Task: estimate the rev-vdW-DF2 result for an ordered monolayer of the thiol C8H18S (R-SH → RS* + ½ H2, R = octyl) on clean W(110) (Γ = 3.54 molecules nm⁻², 1/cell).
Answer: number of gauche torsions along the tails, N$_{g}$ 0 per cell, mean molecule–substrate bond count 4 per molecule and avg. bond length, adsorbate S to substrate W 2.63 angstrom

Task: estimate the rev-vdW-DF2 result for an ordered monolayer of the amine C8H19N (R-NH2 → RNH2*, R = octyl) on pristine (0001) face of the α polymorph of Al$_{2}$O$_{3}$ (Γ = 5.11 molecules nm⁻², 1/cell).
Answer: number of gauche torsions along the tails, N$_{g}$ 0 per cell, mean molecule–substrate bond count 1 per molecule and bond distance between the adsorbate N and the surface Al 2.03 angstrom